First-principles data

r²SCAN+rVV10 predicts that hexagonal AlN (layered, sheets fixed flat) with an average Y cation-site occupancy of 25% and the dopants in successively filled adjacent layers perpendicular to c (Al36Y12N48 cell at its equilibrium lattice parameters) has a mean Bader charge of Y of 1.95 e, a mean Bader charge of Al of 2.48 e and a mean Bader charge of N of -2.35 e. r²SCAN+rVV10 predicts that Hf0.5Zr0.5O2 (polar orthorhombic, No. 29) doped with Y and Ta on 6.25% and 6.25% of the cation sites respectively (film constrained in plane to the (001) net of the polar phase, biaxially strained by 0%, own lowest-energy orientation, alloy modeled by one Hf14Zr14Y2Ta2O64 SQS) has a mean Bader charge of Y of 2.25 e, a mean Bader charge of Hf of 2.73 e, a mean Bader charge of Zr of 2.69 e, a mean Bader charge of Ta of 3.04 e and a mean Bader charge of O of -1.35 e. r²SCAN+rVV10 predicts that Y,Gd-codoped polar orthorhombic (Pca2_1) ZrO2 with Y on 3.12% and Gd on 3.12% of the cation sites and compensating vacancies on 1.56% of the O sites (relaxed lattice parameters and positions (zero stress), one Zr30YGdO63 SQS, no configurational averaging) has a mean Bader charge of Y of 2.25 e, a mean Bader charge of Zr of 2.69 e, a mean Bader charge of Gd of 2.18 e and a mean Bader charge of O of -1.35 e. r²SCAN+rVV10 predicts that polar orthorhombic Hf0.5Zr0.5O2 (space group 29) with cation-site Y at 12.5% and compensating O vacancies on 3.12% of the O sublattice (film constrained in plane to the (001) net of the polar phase, biaxially strained by -2%, own lowest-energy orientation, alloy modeled by one Hf14Zr14Y4O62 SQS) has a mean Bader charge of Y of 2.25 e, a mean Bader charge of Hf of 2.72 e, a mean Bader charge of Zr of 2.68 e and a mean Bader charge of O of -1.36 e.